Calculated properties

Within r2SCAN, a Ga atom (bonded to 4 O; 3.32 Å from the defect) at an O vacancy (charge 0; the missing O was bonded to 1 In, 1 Ga and 2 Zn; nearest metals Zn at 1.5 Å, Ga at 2.0 Å, Zn at 2.3 Å, In at 2.9 Å and Ga at 3.3 Å) in amorphous InGaZnO₄ (remark: such values missed their lab check; a learned potential made the glass) is found to have a C_Q (e²qQ/h) of ⁷¹Ga of -24.2 MHz and a quadrupolar asymmetry parameter ηQ of 0.58.